Computed values

At the SevenNet-l3i5 (machine-learned potential) level, In4GaAs4Sb [Imm2] shows a formation energy per atom of -0.22 eV/atom. According to HSE06, the Hf_Ta defect (site 3 of 3) in tantalum tungsten oxide Ta3WO6 [R3] (1/12 substitution) (remark: doubtful: the cells may differ in a second way, such as a distortion that only some of them made, so their differences needn't come from the stated change) has a substitution energy of -3.23 eV. At the BEEF-vdW level, intermetallic SrRhAuGa2 [P4/nmm] shows a DOS near E_F (about ±0.4 eV) of 0.402 states/eV per atom. According to r2SCAN, a (10-10)-oriented surface of AlTa2C MAX phase (slab thickness = 10.6 Å) has a calculated band gap of 0.00 eV. In the lab, bulk AlTa2C (211 MAX phase, P63/mmc) shows a band gap of 0 eV (a metal, no gap). According to SevenNet-0 (machine-learned potential), intermetallic Ta3Nb4Mn [P4/mmm] has a formation energy per atom of -0.02 eV/atom. According to GW (G₀W₀@PBEsol), Sn substituting for Zr in c-Zr3N4 [I-43d] (1 in 12) has a calculated largest eigenvalue gap in the neighborhood of the Fermi level of 1.587 eV and a calculated occupied-unoccupied gap of 1.587 eV. In the lab, undoped Zr3N4 (cubic Th3P4 type, I-43d) shows a band gap of 1.6 eV (direct; spectroscopy combined with theory, soft X-ray spectroscopy). At the r2SCAN level, the Mg_In defect (site 2 of 5) in GaIn5P3As3 [Pm] (1/10 substitution) shows a lattice parameter a of 7.251 Å, a lattice parameter b of 4.148 Å, a c lattice constant of 10.34 Å, a ⟨d⟩ from the doped site to its 4 NNs of 2.552 Å and a ΔV/V (per-atom volumes) of -0.754 %. According to r2SCAN+D3(BJ), the neutral Y_In defect in a sheet of yttrium indium iodide YInI6 (32 atoms per supercell, pure elements as reference) (remark: doubtful: it includes the strain energy of another functional's geometry) has a formation energy of -4.22 eV.